DFT results

Task: estimate the HSE result for monoclinic CdHg2Zn2Te5 [C2].
Answer: energy of formation -0.47 eV per atom

Q: What does HSE give for the (10-10) facet of rhombohedral Bi2AsTe [R-3m] (film thickness 3.9 Å)?
A: The theoretical band gap is 0.00 eV.

Task: estimate the HSE result for neutral Cu(Ti) in tetragonal MgTi2Pt2CuZn2 [P-4m2] (pure-element reservoirs, 32-atom supercell) (remark: doubtful: it includes the strain energy of another functional's geometry).
Answer: defect formation energy 1.10 eV

Task: estimate the r2SCAN+SOC result for Br(F) (site 3 of 4) in monoclinic Ba2WO3F4 [Cc] (site fraction 1/16) (remark: doubtful: it includes the strain energy of another functional's geometry).
Answer: substitution energy 3.02 eV

Task: estimate the r²SCAN result for neutral V(Au) (4-fold site) in tetragonal La2AgAu3Sn4 [P-4m2] (30-atom simulation cell).
Answer: density of states within about 0.4 eV of the Fermi level 0.393 states/eV per atom

Task: estimate the r2SCAN+SOC result for monoclinic Zr5NbB4C [C2/m] (remark: doubtful: it includes the strain energy of another functional's geometry).
Answer: energy of mixing from Zr5NbC5 and Zr5NbB5 in the C2/m structure 0.675 meV/atom

Q: What does PET-OMat-S (machine-learned potential) give for monoclinic SnGe2SiS8 [P2]?
A: The energy of formation is -0.41 eV per atom.

Q: What does r²SCAN give for the (11-20) facet of rhombohedral NiSnBi [R-3m] (film thickness 4.2 Å) (remark: doubtful)?
A: The density of states within about 0.2 eV of the Fermi level is 0.255 states/eV per atom.